Simulation summary

| crystal | system | theory | remark | 0 K thermochemical limit for the reaction [eV] |
|---|---|---|---|---|
| gas-phase dissociative ionization e⁻ + GaCl(OMe) → GaCl⁺ + OCH3 + 2 e⁻ | - | ωB97M-V//ωB97X-D3(BJ) | not checked against measurements | 11.26 |
| gas-phase reaction e + CF₂Cl → CFCl + F⁺ + 2e | - | PBE0-D3(BJ)//ωB97X-D3(BJ) | not checked against measurements | 21.60 |
| gas-phase dissociative ionization e⁻ + NbO(OMe)2 → Nb(OMe)2⁺ + O + 2 e⁻ | - | ωB97M-V//ωB97X-D3(BJ) | not checked against measurements; unsure, as CCSD(T) disagrees | 13.71 |
| gas-phase reaction e + TaClBr₃ → TaClBr₂ + Br⁺ + 2e | - | B2GP-PLYP-D3(BJ)//ωB97X-D3(BJ) | not checked against measurements; a ground state's spin is unsure | 15.62 |
| e + InF₃(C₂H₄) → C₂H₄ + InF₃+ + 2e (dissociative ionization, gas phase) | - | ωB97M-V//ωB97X-D3(BJ) | not checked against measurements | 13.71 |
| gas-phase dissociative ionization e⁻ + Ir(CO)(CNMe) → Ir(CNMe)⁺ + CO + 2 e⁻ | CNMe: methyl isocyanide | PBE0-D3(BJ)//ωB97X-D3(BJ) | not checked against measurements | 9.75 |
| gas-phase ion-pair formation e⁻ + IrCp(CO)(NH3) → IrCp(NH3)⁻ (rearranged) + CO⁺ + e⁻ | - | r2SCAN-D4//ωB97X-D3(BJ) | not checked against measurements | 16.65 |
| dissociative attachment process e + GaHFCl → Cl + GaHF⁻ in the gas phase | - | ωB97M-V//ωB97X-D3(BJ) | not checked against measurements | 2.59 |
| the gas-phase dissociative ionization e⁻ + RhMe(CO)2 → RhMe(CO)⁺ + CO + 2 e⁻ | - | ωB97M-V//ωB97X-D3(BJ) | not checked against measurements | 9.05 |
| the gas-phase ion-pair formation e⁻ + NiCl2(OH2) → NiCl2⁻ + H2O⁺ + e⁻ | - | r2SCAN-D4//ωB97X-D3(BJ) | not checked against measurements | 10.45 |
| the gas-phase dissociative ionization e⁻ + GeF2(OH)2 → GeF(OH)2 + F⁺ + 2 e⁻ | - | ωB97M-V//ωB97X-D3(BJ) | not checked against measurements | 22.79 |
| the gas-phase dissociative electron attachment e⁻ + OsO4 → OsO3 + O⁻ | - | PBE0-D3(BJ)//ωB97X-D3(BJ) | not checked against measurements | 3.11 |